Relaxed structures from a DFT study of Ta at the Σ27 (115)[1-10] symmetric tilt grain boundary in fcc Cu

They can include metastable forms and reference structures, such as a clean host or a free molecule. Learned potentials proposed many of the starting structures, and made any amorphous part.

A periodic cell (Cu215Ta), relaxed in r2SCAN with the first 30 atoms held:
216
Lattice="7.5851 0 0 0 13.1378 0 0 0 24.9664" pbc="T T T"
Cu 0 7.559 0.283
Cu 2.528 7.559 0.283
Cu 5.057 7.559 0.283
Cu 1.264 2.945 0.716
Cu 3.793 2.945 0.716
Cu 6.321 2.945 0.716
Cu 1.264 5.498 1.005
Cu 3.793 5.498 1.005
Cu 6.321 5.498 1.005
Cu 0 10.713 0.956
Cu 2.528 10.713 0.956
Cu 5.057 10.713 0.956
Cu 1.264 12.79 1.396
Cu 3.793 12.79 1.396
Cu 6.321 12.79 1.396
Cu 1.264 6.221 23.57
Cu 3.793 6.221 23.57
Cu 6.321 6.221 23.57
Cu 0 4.144 24.01
Cu 2.528 4.144 24.01
Cu 5.057 4.144 24.01
Cu 1.264 12.067 23.961
Cu 3.793 12.067 23.961
Cu 6.321 12.067 23.961
Cu 1.264 9.514 24.25
Cu 3.793 9.514 24.25
Cu 6.321 9.514 24.25
Cu 0 0.99 24.683
Cu 2.528 0.99 24.683
Cu 5.057 0.99 24.683
Cu 1.26 8.729 2.008
Cu 3.79 8.73 2.009
Cu 6.321 8.729 2.008
Cu 0.003 1.591 2.288
Cu 2.531 1.591 2.289
Cu 5.06 1.591 2.289
Cu 2.526 4.089 2.632
Cu 5.055 4.089 2.633
Cu 7.583 4.086 2.628
Cu 2.521 6.682 2.985
Cu 5.049 6.682 2.984
Cu 7.578 6.681 2.986
Cu 1.264 10.982 3.097
Cu 3.792 10.979 3.096
Cu 6.318 10.982 3.097
Cu 1.265 0.137 3.821
Cu 3.795 0.138 3.821
Cu 6.324 0.137 3.822
Cu 2.518 9.122 4.12
Cu 5.056 9.12 4.119
Cu 7.579 9.129 4.127
Cu 1.261 2.548 4.236
Cu 6.319 2.548 4.237
Cu 3.79 2.55 4.235
Cu 1.255 4.981 4.595
Cu 3.785 4.985 4.594
Cu 6.315 4.981 4.594
Cu 1.25 7.335 5.212
Cu 3.78 7.335 5.214
Cu 6.31 7.335 5.213
Cu 2.527 11.646 5.18
Cu 5.052 11.647 5.18
Cu 7.582 11.643 5.18
Cu 2.523 0.925 5.816
Cu 5.052 0.926 5.814
Cu 7.581 0.922 5.818
Cu 3.783 9.82 6.14
Cu 2.517 3.31 6.239
Cu 5.046 3.311 6.24
Cu 7.574 3.31 6.241
Cu 1.254 9.833 6.166
Cu 6.31 9.833 6.167
Cu 2.509 5.691 6.661
Cu 5.045 5.692 6.66
Cu 7.57 5.687 6.665
Cu 2.513 8.092 7.293
Cu 5.038 8.091 7.293
Cu 7.568 8.09 7.29
Cu 1.256 12.413 7.257
Cu 3.785 12.422 7.26
Cu 6.313 12.414 7.257
Cu 1.247 1.644 7.873
Cu 3.779 1.646 7.875
Cu 6.309 1.644 7.873
Cu 3.773 4.082 8.24
Cu 2.53 10.546 8.182
Cu 5.027 10.545 8.183
Cu 7.57 10.551 8.206
Cu 1.244 4.069 8.254
Cu 6.303 4.069 8.254
Cu 1.24 6.471 8.668
Cu 3.769 6.474 8.664
Cu 6.299 6.471 8.667
Cu 1.247 8.755 9.362
Cu 3.774 8.771 9.369
Cu 6.301 8.755 9.36
Cu 2.515 13.115 9.462
Cu 5.041 13.112 9.463
Cu 7.57 13.103 9.485
Cu 2.518 2.545 9.842
Cu 5.03 2.546 9.841
Cu 7.566 2.531 9.859
Cu 2.504 5.037 10.209
Cu 5.03 5.038 10.208
Cu 7.559 5.035 10.209
Cu 1.294 11.037 10.271
Cu 6.256 11.031 10.278
Cu 3.775 11.056 10.325
Cu 1.236 6.995 11.103
Cu 3.77 6.994 11.093
Cu 6.306 6.997 11.102
Cu 1.279 1.146 11.493
Cu 3.777 1.104 11.477
Cu 6.273 1.146 11.494
Cu 2.507 9.094 11.492
Cu 5.035 9.092 11.492
Cu 7.566 9.137 11.478
Cu 1.24 3.677 11.777
Cu 3.768 3.654 11.763
Cu 6.294 3.677 11.778
Cu 2.539 12.12 12.17
Cu 5.013 12.118 12.171
Ta 7.57 12.116 12.162
Cu 2.517 5.615 12.759
Cu 5.034 5.617 12.76
Cu 7.568 5.612 12.759
Cu 3.769 10.178 13.244
Cu 1.263 10.12 13.284
Cu 6.278 10.123 13.28
Cu 7.562 2.446 13.445
Cu 2.508 2.474 13.45
Cu 5.032 2.474 13.451
Cu 1.254 7.624 13.53
Cu 6.309 7.627 13.527
Cu 3.782 7.673 13.497
Cu 1.29 0.385 13.904
Cu 3.773 0.369 13.86
Cu 6.258 0.383 13.907
Cu 1.246 4.452 14.516
Cu 3.776 4.463 14.521
Cu 6.306 4.453 14.517
Cu 2.506 11.56 14.782
Cu 5.031 11.559 14.783
Cu 7.561 11.563 14.798
Cu 2.527 9.043 15.171
Cu 5.032 9.045 15.169
Cu 7.572 9.045 15.171
Cu 2.52 6.477 15.517
Cu 5.045 6.478 15.517
Cu 7.575 6.473 15.523
Cu 1.242 2.199 15.59
Cu 3.772 2.186 15.568
Cu 6.302 2.199 15.591
Cu 1.239 13.03 16.314
Cu 3.768 13.032 16.295
Cu 6.298 13.03 16.316
Cu 2.518 4.024 16.659
Cu 5.04 4.024 16.659
Cu 7.572 4.028 16.661
Cu 1.252 10.615 16.743
Cu 3.777 10.621 16.735
Cu 6.302 10.614 16.744
Cu 1.258 8.177 17.121
Cu 3.785 8.181 17.134
Cu 6.311 8.178 17.122
Cu 2.511 1.529 17.653
Cu 5.038 1.529 17.652
Cu 7.568 1.53 17.664
Cu 1.261 5.815 17.742
Cu 3.788 5.822 17.74
Cu 6.314 5.816 17.742
Cu 7.569 12.25 18.306
Cu 2.514 12.252 18.302
Cu 5.039 12.253 18.302
Cu 1.256 3.298 18.728
Cu 3.783 3.298 18.722
Cu 6.311 3.298 18.728
Cu 2.522 9.866 18.744
Cu 5.046 9.866 18.744
Cu 7.577 9.866 18.742
Cu 2.526 7.477 19.176
Cu 5.059 7.477 19.176
Cu 7.584 7.476 19.169
Cu 1.252 0.77 19.737
Cu 3.78 0.772 19.731
Cu 6.307 0.77 19.737
Cu 2.529 5.059 19.812
Cu 5.054 5.059 19.812
Cu 7.584 5.059 19.812
Cu 1.256 11.55 20.369
Cu 6.312 11.55 20.37
Cu 3.784 11.551 20.366
Cu 1.262 9.112 20.74
Cu 3.792 9.112 20.744
Cu 6.321 9.113 20.74
Cu 2.524 2.577 20.793
Cu 5.049 2.576 20.793
Cu 7.579 2.575 20.794
Cu 1.27 6.697 21.158
Cu 3.799 6.7 21.16
Cu 6.329 6.697 21.158
Cu 1.264 4.402 21.883
Cu 3.792 4.403 21.883
Cu 6.32 4.402 21.882
Cu 2.523 0.111 21.965
Cu 5.049 0.11 21.965
Cu 7.578 0.108 21.965
Cu 2.526 10.659 22.334
Cu 5.054 10.658 22.334
Cu 7.582 10.658 22.336
Cu 0.004 8.159 22.681
Cu 2.531 8.16 22.684
Cu 5.063 8.16 22.683
Cu 1.262 2.147 22.93
Cu 6.318 2.147 22.93
Cu 3.79 2.151 22.933

A periodic cell (Cu215Ta), relaxed in r2SCAN with the first 30 atoms held:
216
Lattice="7.5851 0 0 0 13.1378 0 0 0 24.9664" pbc="T T T"
Cu 0 7.559 0.283
Cu 2.528 7.559 0.283
Cu 5.057 7.559 0.283
Cu 1.264 2.945 0.716
Cu 3.793 2.945 0.716
Cu 6.321 2.945 0.716
Cu 1.264 5.498 1.005
Cu 3.793 5.498 1.005
Cu 6.321 5.498 1.005
Cu 0 10.713 0.956
Cu 2.528 10.713 0.956
Cu 5.057 10.713 0.956
Cu 1.264 12.79 1.396
Cu 3.793 12.79 1.396
Cu 6.321 12.79 1.396
Cu 1.264 6.221 23.57
Cu 3.793 6.221 23.57
Cu 6.321 6.221 23.57
Cu 0 4.144 24.01
Cu 2.528 4.144 24.01
Cu 5.057 4.144 24.01
Cu 1.264 12.067 23.961
Cu 3.793 12.067 23.961
Cu 6.321 12.067 23.961
Cu 1.264 9.514 24.25
Cu 3.793 9.514 24.25
Cu 6.321 9.514 24.25
Cu 0 0.99 24.683
Cu 2.528 0.99 24.683
Cu 5.057 0.99 24.683
Cu 1.262 8.725 2.021
Cu 3.791 8.726 2.018
Cu 6.319 8.724 2.022
Cu 0.003 1.59 2.284
Cu 2.531 1.591 2.286
Cu 5.061 1.592 2.286
Cu 2.527 4.09 2.628
Cu 5.053 4.09 2.628
Cu 7.582 4.087 2.626
Cu 2.52 6.68 2.985
Cu 5.054 6.679 2.985
Cu 7.58 6.683 2.991
Cu 1.262 10.978 3.09
Cu 3.79 10.978 3.091
Cu 6.32 10.977 3.09
Cu 1.267 0.135 3.815
Cu 3.795 0.136 3.814
Cu 6.323 0.134 3.815
Cu 2.522 9.136 4.145
Cu 5.051 9.136 4.145
Cu 7.58 9.136 4.147
Cu 3.79 2.549 4.227
Cu 6.32 2.549 4.228
Cu 1.26 2.55 4.228
Cu 1.254 4.983 4.589
Cu 3.785 4.978 4.596
Cu 6.316 4.982 4.59
Cu 1.25 7.336 5.218
Cu 3.78 7.329 5.192
Cu 6.31 7.336 5.217
Cu 2.525 11.641 5.166
Cu 5.054 11.641 5.165
Cu 7.582 11.637 5.165
Cu 2.522 0.926 5.801
Cu 5.053 0.925 5.802
Cu 7.58 0.922 5.801
Cu 2.515 3.31 6.23
Cu 5.05 3.31 6.23
Cu 7.575 3.304 6.237
Cu 1.253 9.85 6.199
Cu 6.312 9.849 6.198
Cu 3.782 9.851 6.19
Cu 2.513 5.686 6.658
Cu 5.041 5.686 6.658
Cu 7.57 5.682 6.66
Cu 1.251 12.407 7.233
Cu 3.784 12.425 7.231
Cu 6.317 12.407 7.234
Cu 2.523 8.086 7.274
Cu 5.027 8.086 7.273
Cu 7.567 8.091 7.297
Cu 3.78 1.662 7.848
Cu 1.252 1.638 7.862
Cu 6.309 1.639 7.862
Cu 1.247 4.058 8.249
Cu 3.775 4.064 8.241
Cu 6.302 4.059 8.25
Cu 2.525 10.586 8.231
Cu 5.03 10.586 8.227
Cu 7.57 10.566 8.256
Cu 1.245 6.459 8.659
Cu 3.771 6.469 8.665
Cu 6.296 6.459 8.658
Cu 1.284 8.764 9.341
Cu 6.253 8.763 9.342
Cu 3.771 8.778 9.37
Cu 2.527 13.113 9.414
Cu 5.028 13.116 9.411
Cu 7.57 13.116 9.427
Cu 2.511 2.5 9.853
Cu 5.038 2.502 9.853
Cu 7.567 2.51 9.858
Cu 2.515 4.994 10.199
Cu 5.023 4.995 10.2
Cu 7.562 5.008 10.201
Cu 1.274 11.121 10.318
Cu 6.276 11.122 10.315
Cu 3.777 11.079 10.359
Cu 1.273 6.952 11.078
Cu 3.774 6.973 11.092
Cu 6.276 6.951 11.078
Cu 1.244 1.041 11.467
Cu 3.775 1.038 11.464
Cu 6.306 1.041 11.466
Cu 2.537 9.107 11.517
Cu 5.009 9.101 11.521
Ta 7.567 9.153 11.527
Cu 1.239 3.639 11.773
Cu 3.769 3.624 11.769
Cu 6.298 3.64 11.774
Cu 2.513 12.101 12.208
Cu 5.038 12.101 12.209
Cu 7.565 12.05 12.203
Cu 2.518 5.595 12.758
Cu 5.03 5.594 12.759
Cu 7.568 5.623 12.754
Cu 3.769 10.191 13.291
Cu 2.505 2.411 13.426
Cu 5.033 2.412 13.426
Cu 7.561 2.407 13.421
Cu 1.297 10.211 13.358
Cu 6.244 10.204 13.361
Cu 6.292 7.649 13.505
Cu 1.267 7.653 13.501
Cu 3.78 7.653 13.507
Cu 1.243 0.333 13.866
Cu 3.775 0.339 13.871
Cu 6.306 0.334 13.867
Cu 1.244 4.417 14.492
Cu 3.774 4.427 14.506
Cu 6.306 4.417 14.492
Cu 7.562 11.577 14.829
Cu 2.529 11.592 14.852
Cu 5.012 11.591 14.852
Cu 2.522 9.039 15.185
Cu 5.029 9.037 15.187
Cu 7.569 9.034 15.161
Cu 2.52 6.453 15.504
Cu 5.043 6.452 15.507
Cu 7.574 6.452 15.501
Cu 1.242 2.17 15.561
Cu 3.77 2.178 15.56
Cu 6.299 2.171 15.561
Cu 1.239 13.033 16.326
Cu 6.298 13.034 16.325
Cu 3.769 13.054 16.345
Cu 2.513 4.006 16.647
Cu 5.043 4.007 16.646
Cu 7.571 4.008 16.643
Cu 1.247 10.606 16.75
Cu 6.304 10.606 16.75
Cu 3.775 10.61 16.764
Cu 1.251 8.163 17.12
Cu 3.782 8.157 17.129
Cu 6.313 8.163 17.12
Cu 2.505 1.54 17.661
Cu 5.043 1.54 17.662
Cu 7.567 1.536 17.655
Cu 1.259 5.805 17.732
Cu 3.786 5.797 17.744
Cu 6.314 5.804 17.732
Cu 2.511 12.249 18.317
Cu 5.042 12.248 18.317
Cu 7.569 12.25 18.315
Cu 1.252 3.306 18.726
Cu 3.783 3.301 18.726
Cu 6.312 3.306 18.724
Cu 7.575 9.861 18.746
Cu 2.517 9.859 18.751
Cu 5.047 9.858 18.751
Cu 2.525 7.469 19.172
Cu 5.055 7.468 19.172
Cu 7.582 7.471 19.169
Cu 1.252 0.772 19.737
Cu 3.779 0.772 19.739
Cu 6.307 0.772 19.736
Cu 2.525 5.058 19.816
Cu 5.057 5.058 19.816
Cu 7.583 5.064 19.813
Cu 1.255 11.547 20.374
Cu 6.313 11.548 20.373
Cu 3.784 11.551 20.378
Cu 1.261 9.108 20.743
Cu 3.79 9.111 20.748
Cu 6.32 9.108 20.743
Cu 2.522 2.576 20.794
Cu 5.051 2.577 20.793
Cu 7.579 2.577 20.79
Cu 1.269 6.698 21.16
Cu 3.797 6.698 21.16
Cu 6.326 6.698 21.16
Cu 1.262 4.402 21.884
Cu 3.792 4.402 21.884
Cu 6.322 4.402 21.884
Cu 2.521 0.109 21.968
Cu 5.05 0.109 21.968
Cu 7.578 0.111 21.964
Cu 2.524 10.656 22.337
Cu 5.055 10.656 22.337
Cu 7.582 10.657 22.337
Cu 0.004 8.158 22.685
Cu 2.532 8.158 22.685
Cu 5.061 8.159 22.684
Cu 1.262 2.147 22.93
Cu 3.79 2.146 22.931
Cu 6.319 2.147 22.93

A periodic cell (Cu215Ta), relaxed in r2SCAN with the first 30 atoms held:
216
Lattice="7.5851 0 0 0 13.1378 0 0 0 24.9664" pbc="T T T"
Cu 0 7.559 0.283
Cu 2.528 7.559 0.283
Cu 5.057 7.559 0.283
Cu 1.264 2.945 0.716
Cu 3.793 2.945 0.716
Cu 6.321 2.945 0.716
Cu 1.264 5.498 1.005
Cu 3.793 5.498 1.005
Cu 6.321 5.498 1.005
Cu 0 10.713 0.956
Cu 2.528 10.713 0.956
Cu 5.057 10.713 0.956
Cu 1.264 12.79 1.396
Cu 3.793 12.79 1.396
Cu 6.321 12.79 1.396
Cu 1.264 6.221 23.57
Cu 3.793 6.221 23.57
Cu 6.321 6.221 23.57
Cu 0 4.144 24.01
Cu 2.528 4.144 24.01
Cu 5.057 4.144 24.01
Cu 1.264 12.067 23.961
Cu 3.793 12.067 23.961
Cu 6.321 12.067 23.961
Cu 1.264 9.514 24.25
Cu 3.793 9.514 24.25
Cu 6.321 9.514 24.25
Cu 0 0.99 24.683
Cu 2.528 0.99 24.683
Cu 5.057 0.99 24.683
Cu 1.262 8.73 2.019
Cu 3.791 8.732 2.018
Cu 6.318 8.729 2.019
Cu 0.003 1.601 2.284
Cu 2.529 1.595 2.281
Cu 5.062 1.594 2.281
Cu 2.525 4.1 2.629
Cu 5.057 4.101 2.63
Cu 7.584 4.1 2.632
Cu 2.523 6.691 2.989
Cu 5.053 6.691 2.99
Cu 7.58 6.692 2.994
Cu 1.264 10.986 3.089
Cu 3.791 10.988 3.088
Cu 6.32 10.985 3.088
Cu 3.794 0.149 3.814
Cu 6.325 0.15 3.808
Cu 1.263 0.151 3.807
Cu 2.523 9.146 4.142
Cu 5.052 9.146 4.142
Cu 7.58 9.145 4.14
Cu 1.264 2.569 4.226
Cu 3.791 2.562 4.206
Cu 6.317 2.568 4.226
Cu 1.257 5.006 4.602
Cu 3.787 4.998 4.591
Cu 6.318 5.006 4.602
Cu 1.25 7.357 5.229
Cu 3.782 7.353 5.213
Cu 6.312 7.358 5.229
Cu 2.519 11.664 5.156
Cu 5.059 11.664 5.155
Cu 7.583 11.655 5.155
Cu 7.58 0.949 5.789
Cu 2.524 0.954 5.795
Cu 5.05 0.952 5.795
Cu 2.533 3.338 6.214
Cu 5.034 3.336 6.213
Cu 7.575 3.335 6.224
Cu 1.252 9.87 6.189
Cu 3.783 9.891 6.174
Cu 6.314 9.87 6.189
Cu 2.522 5.72 6.665
Cu 5.036 5.718 6.663
Cu 7.572 5.715 6.695
Cu 1.254 12.442 7.21
Cu 3.784 12.442 7.217
Cu 6.313 12.44 7.209
Cu 2.528 8.141 7.285
Cu 5.027 8.141 7.285
Cu 7.569 8.122 7.312
Cu 1.254 1.668 7.846
Cu 6.306 1.664 7.846
Cu 3.779 1.683 7.86
Cu 1.272 4.079 8.227
Cu 6.279 4.073 8.23
Cu 2.512 10.619 8.225
Cu 5.045 10.619 8.226
Cu 7.572 10.614 8.23
Cu 3.777 4.098 8.256
Cu 1.297 6.53 8.676
Cu 3.776 6.51 8.684
Cu 6.252 6.524 8.674
Cu 2.513 0.003 9.393
Cu 5.046 0.003 9.395
Cu 1.25 8.829 9.369
Cu 3.774 8.827 9.36
Cu 6.299 8.827 9.367
Cu 7.572 13.093 9.379
Cu 2.506 2.532 9.876
Cu 5.045 2.53 9.875
Cu 7.568 2.451 9.858
Cu 2.544 5.044 10.254
Cu 5.004 5.041 10.256
Ta 7.569 5.03 10.272
Cu 1.253 11.136 10.334
Cu 6.302 11.136 10.334
Cu 3.777 11.153 10.319
Cu 1.274 7.097 11.145
Cu 3.778 7.071 11.112
Cu 6.28 7.098 11.14
Cu 1.248 0.97 11.459
Cu 3.776 1.004 11.464
Cu 6.304 0.971 11.461
Cu 2.522 9.22 11.47
Cu 5.025 9.221 11.469
Cu 7.566 9.203 11.471
Cu 3.772 3.601 11.819
Cu 1.271 3.554 11.854
Cu 6.276 3.552 11.852
Cu 2.518 12.036 12.23
Cu 5.037 12.038 12.229
Cu 7.57 12.032 12.233
Cu 2.508 5.607 12.745
Cu 5.048 5.607 12.745
Cu 7.568 5.637 12.817
Cu 1.245 10.127 13.3
Cu 3.772 10.127 13.311
Cu 6.297 10.13 13.299
Cu 2.526 2.32 13.463
Cu 5.017 2.319 13.462
Cu 7.565 2.328 13.454
Cu 3.78 7.629 13.525
Cu 6.307 7.647 13.546
Cu 1.254 7.642 13.551
Cu 1.251 0.274 13.882
Cu 3.776 0.265 13.888
Cu 6.303 0.274 13.883
Cu 1.253 4.364 14.483
Cu 3.779 4.377 14.472
Cu 6.305 4.363 14.482
Cu 2.503 11.511 14.832
Cu 5.037 11.512 14.832
Cu 7.562 11.513 14.827
Cu 2.517 9.009 15.191
Cu 5.041 9.009 15.19
Cu 7.571 9.015 15.194
Cu 2.521 6.411 15.494
Cu 5.051 6.413 15.494
Cu 7.577 6.413 15.513
Cu 1.245 2.126 15.576
Cu 3.773 2.133 15.591
Cu 6.298 2.127 15.576
Cu 1.239 12.986 16.328
Cu 3.769 12.99 16.325
Cu 6.299 12.985 16.329
Cu 2.515 3.982 16.634
Cu 5.045 3.983 16.632
Cu 7.572 3.977 16.635
Cu 1.249 10.573 16.767
Cu 3.778 10.572 16.765
Cu 6.306 10.573 16.767
Cu 1.258 8.13 17.13
Cu 3.785 8.126 17.127
Cu 6.311 8.129 17.131
Cu 2.509 1.498 17.663
Cu 5.042 1.497 17.664
Cu 7.567 1.499 17.659
Cu 1.26 5.771 17.737
Cu 3.788 5.771 17.733
Cu 6.314 5.77 17.739
Cu 2.514 12.22 18.321
Cu 5.04 12.22 18.321
Cu 7.57 12.22 18.324
Cu 1.255 3.279 18.715
Cu 3.784 3.279 18.712
Cu 6.312 3.279 18.715
Cu 2.521 9.832 18.757
Cu 5.048 9.832 18.757
Cu 7.577 9.832 18.756
Cu 2.528 7.443 19.174
Cu 5.054 7.442 19.176
Cu 7.584 7.444 19.171
Cu 1.251 0.751 19.741
Cu 3.78 0.752 19.739
Cu 6.31 0.751 19.74
Cu 2.529 5.034 19.817
Cu 5.054 5.033 19.818
Cu 7.584 5.036 19.814
Cu 1.258 11.529 20.379
Cu 3.785 11.531 20.382
Cu 6.312 11.53 20.378
Cu 1.262 9.092 20.748
Cu 3.79 9.092 20.749
Cu 6.32 9.093 20.748
Cu 2.523 2.563 20.788
Cu 5.051 2.563 20.788
Cu 7.58 2.564 20.789
Cu 1.269 6.682 21.16
Cu 3.798 6.68 21.163
Cu 6.328 6.682 21.16
Cu 1.264 4.391 21.885
Cu 3.793 4.388 21.888
Cu 6.322 4.391 21.885
Cu 2.522 0.099 21.966
Cu 5.051 0.1 21.965
Cu 7.579 0.1 21.968
Cu 2.526 10.647 22.342
Cu 5.055 10.648 22.341
Cu 7.583 10.65 22.34
Cu 0.004 8.152 22.686
Cu 2.532 8.152 22.686
Cu 5.061 8.152 22.686
Cu 1.262 2.141 22.929
Cu 3.791 2.14 22.93
Cu 6.319 2.141 22.93

A slab (Cu215Ta), relaxed in r2SCAN with the first 30 atoms held:
216
Lattice="7.5851 0 0 0 13.1378 0 0 0 37.52" pbc="T T F"
Cu 1.266 6.223 17.369
Cu 3.794 6.223 17.369
Cu 6.323 6.223 17.369
Cu 1.266 12.188 17.697
Cu 3.794 12.188 17.697
Cu 6.323 12.188 17.697
Cu 0.002 4.132 17.846
Cu 2.53 4.132 17.846
Cu 5.058 4.132 17.846
Cu 1.266 9.626 17.923
Cu 3.794 9.626 17.923
Cu 6.323 9.626 17.923
Cu 0.002 1.092 18.563
Cu 2.53 1.092 18.563
Cu 5.058 1.092 18.563
Cu 0.002 7.661 18.952
Cu 2.53 7.661 18.952
Cu 5.058 7.661 18.952
Cu 1.266 3.057 19.593
Cu 3.794 3.057 19.593
Cu 6.323 3.057 19.593
Cu 0.002 10.701 19.669
Cu 2.53 10.701 19.669
Cu 5.058 10.701 19.669
Cu 1.266 5.619 19.819
Cu 3.794 5.619 19.819
Cu 6.323 5.619 19.819
Cu 1.266 12.792 20.146
Cu 3.794 12.792 20.146
Cu 6.323 12.792 20.146
Cu 2.512 5.336 6.496
Cu 5.04 5.336 6.495
Cu 7.568 5.335 6.495
Cu 1.251 9.745 7.046
Cu 3.779 9.744 7.047
Cu 6.307 9.744 7.046
Cu 2.514 2.807 7.162
Cu 5.043 2.807 7.162
Cu 7.571 2.807 7.161
Cu 1.255 0.559 7.467
Cu 3.783 0.559 7.466
Cu 6.312 0.559 7.467
Cu 1.249 7.219 7.538
Cu 3.778 7.219 7.538
Cu 6.306 7.219 7.538
Cu 2.514 11.551 8.202
Cu 5.043 11.551 8.202
Cu 7.571 11.551 8.202
Cu 1.248 4.644 8.419
Cu 3.777 4.644 8.419
Cu 6.305 4.644 8.419
Cu 2.515 8.922 8.935
Cu 5.045 8.922 8.935
Cu 7.573 8.923 8.933
Cu 1.248 2.262 9.216
Cu 3.776 2.262 9.216
Cu 6.305 2.262 9.216
Cu 2.515 6.474 9.625
Cu 5.043 6.474 9.625
Cu 7.572 6.475 9.625
Cu 1.249 13.013 9.819
Cu 3.778 13.013 9.817
Cu 6.307 13.013 9.819
Cu 1.255 10.633 10.334
Cu 3.784 10.633 10.333
Cu 6.313 10.634 10.334
Cu 2.515 4.001 10.492
Cu 5.044 4.001 10.492
Cu 7.572 4.001 10.491
Cu 1.255 8.225 10.974
Cu 3.784 8.224 10.974
Cu 6.312 8.225 10.974
Cu 2.517 1.517 11.255
Cu 5.045 1.517 11.255
Cu 7.574 1.517 11.255
Cu 1.257 5.775 11.681
Cu 3.786 5.775 11.681
Cu 6.314 5.775 11.681
Cu 2.521 12.274 11.887
Cu 5.049 12.274 11.888
Cu 7.577 12.275 11.89
Cu 2.526 9.915 12.443
Cu 5.054 9.914 12.443
Cu 7.582 9.915 12.443
Cu 1.259 3.222 12.522
Cu 3.787 3.223 12.522
Cu 6.316 3.222 12.522
Cu 2.527 7.496 12.996
Cu 5.055 7.496 12.996
Cu 7.584 7.496 12.997
Cu 1.257 0.788 13.369
Cu 3.785 0.789 13.369
Cu 6.313 0.788 13.37
Cu 0 4.985 13.67
Cu 2.528 4.985 13.67
Cu 5.057 4.985 13.671
Cu 1.264 11.583 14.012
Cu 3.791 11.584 14.013
Cu 6.319 11.583 14.012
Cu 1.267 9.148 14.482
Cu 3.795 9.149 14.482
Cu 6.323 9.148 14.482
Cu 2.526 2.527 14.598
Cu 5.054 2.527 14.598
Cu 7.583 2.526 14.601
Cu 1.269 6.678 14.954
Cu 3.798 6.678 14.952
Cu 6.326 6.678 14.954
Cu 2.524 0.13 15.627
Cu 5.052 0.131 15.629
Cu 7.581 0.129 15.627
Cu 1.264 4.363 15.723
Cu 3.793 4.364 15.724
Cu 6.322 4.364 15.724
Cu 0.001 10.745 16.029
Cu 2.529 10.745 16.031
Cu 5.058 10.745 16.031
Cu 0.006 8.187 16.425
Cu 2.535 8.186 16.424
Cu 5.062 8.186 16.424
Cu 1.263 2.1 16.737
Cu 3.791 2.1 16.735
Cu 6.319 2.101 16.737
Cu 1.261 8.669 20.781
Cu 3.791 8.666 20.783
Cu 6.321 8.669 20.781
Cu 0.006 1.616 21.09
Cu 2.533 1.619 21.09
Cu 5.064 1.619 21.09
Cu 0.001 4.176 21.487
Cu 2.529 4.177 21.485
Cu 5.059 4.177 21.485
Cu 1.263 10.933 21.79
Cu 3.793 10.927 21.793
Cu 6.324 10.933 21.791
Cu 2.522 6.699 21.892
Cu 5.054 6.7 21.891
Cu 7.581 6.699 21.895
Cu 3.796 0.1 22.544
Cu 1.269 0.108 22.563
Cu 6.324 0.108 22.563
Cu 2.521 9.102 22.921
Cu 5.058 9.102 22.921
Cu 7.582 9.095 22.925
Cu 1.264 2.578 23.036
Cu 3.794 2.578 23.027
Cu 6.324 2.579 23.036
Cu 1.26 5.014 23.507
Cu 3.79 5.016 23.498
Cu 6.319 5.014 23.507
Cu 2.53 11.554 23.848
Cu 5.052 11.553 23.847
Cu 7.584 11.551 23.842
Cu 3.785 7.369 24.139
Cu 1.258 7.359 24.154
Cu 6.311 7.359 24.154
Cu 2.539 0.918 24.506
Cu 5.043 0.918 24.504
Cu 7.583 0.921 24.517
Cu 1.258 9.798 25.006
Cu 3.786 9.79 25.007
Cu 6.313 9.797 25.005
Cu 2.531 3.344 25.063
Cu 5.048 3.346 25.062
Cu 7.582 3.343 25.079
Cu 2.531 5.715 25.619
Cu 5.039 5.716 25.619
Cu 7.577 5.708 25.631
Cu 1.258 12.337 25.837
Cu 6.312 12.336 25.836
Cu 3.785 12.342 25.851
Cu 2.515 8.087 26.273
Cu 5.047 8.089 26.273
Cu 7.573 8.083 26.265
Cu 1.278 1.646 26.525
Cu 6.29 1.643 26.526
Cu 3.786 1.647 26.551
Cu 2.515 10.574 27.048
Cu 5.046 10.574 27.047
Cu 7.573 10.559 27.042
Cu 3.787 4.048 27.187
Cu 1.292 4.089 27.166
Cu 6.282 4.088 27.166
Cu 1.25 6.447 27.714
Cu 3.779 6.432 27.7
Cu 6.306 6.446 27.714
Cu 2.51 13.037 27.917
Cu 5.049 13.037 27.917
Cu 7.571 13.013 27.898
Cu 1.247 8.823 28.313
Cu 3.779 8.825 28.312
Cu 6.31 8.824 28.312
Cu 2.539 2.332 28.634
Cu 5.02 2.333 28.636
Ta 7.573 2.403 28.679
Cu 1.249 11.196 29.132
Cu 3.777 11.208 29.128
Cu 6.306 11.195 29.132
Cu 2.518 4.967 29.338
Cu 5.039 4.962 29.335
Cu 7.573 5.003 29.363
Cu 3.777 0.587 30.023
Cu 1.26 0.588 30.061
Cu 6.295 0.587 30.061
Cu 1.258 7.128 30.07
Cu 3.784 7.106 30.056
Cu 6.306 7.129 30.07
Cu 2.519 9.348 30.371
Cu 5.041 9.35 30.372
Cu 7.573 9.354 30.381
Cu 3.777 3.159 30.518
Cu 1.273 3.217 30.654
Cu 6.284 3.221 30.651
Cu 2.518 11.825 31.09
Cu 5.034 11.827 31.09
Cu 7.568 11.837 31.082
